Simulation summary

- α-cristobalite SiO2(101) with 4.9 single silanols per nm², band of the symmetric N-C stretch of CH3 bonded to N (mixed with the torsion of OH bonded to Si; Si-O stretch of OH bonded to Si; the lower in wavenumber of 2 such; one mode per cell) at the reacting site after the step O-H* + SiMe2(NMe2)2 → O-SiMe(NMe2)2* + CH4, 1.6 nm² cell: r²SCAN+rVV10 (remark: not checked against measurements; the product may have lower forms) infrared intensity I⊥ (per cell, field perpendicular to the surface plane) 12 km/mol
- β-Si3N4(0001) with surface densities of 6.0 nm⁻² for NH2 and 6.0 nm⁻² for NH, band of the free N-H stretch of hydrogen-bonded NH2 bonded to Hf and Si (one mode per cell) at the reacting site before the step N-HfCl2(NH2)* + NH3 → N-HfCl(NH2)2* + HCl (earlier: HfCl4 binds at N-H and loses Cl as HCl, then NH3 replaces the grafted group's Cl with NH2, releasing HCl), in-plane cell area of 1.5 nm²: GGA-PBEsol (remark: not checked against measurements; rough, from few k-points) IR intensity per cell summed over both in-plane directions 51 km/mol
- (2×1) reconstruction of clean Si(001), band of the rock of BH2 bonded to C and Si (mixed with the antisymmetric Si-C stretch of C bonded to B and three Si; one mode per cell) at the reacting site after the step BH3(g) → BH2* + H* (at the two atoms of one dimer (bare Si and bare C)), in-plane cell area of 2.4 nm²: rev-vdW-DF2 (remark: not checked against measurements; the product may have lower forms) infrared intensity I⊥ (per cell, field perpendicular to the surface plane) 0.0 km/mol
- Ru(0001) with hcp-site O at one-quarter-monolayer coverage in a (2×2) arrangement, band of the symmetric C-H stretch of CH3 bonded to Al (one mode per cell) at the reacting site after the step AlMe3 → AlMe2* + Me*, in-plane cell area of 1.0 nm²: rev-vdW-DF2 (remark: not checked against measurements; the product may have lower forms) infrared intensity I⊥ (per cell, field perpendicular to the surface plane) 5.1 km/mol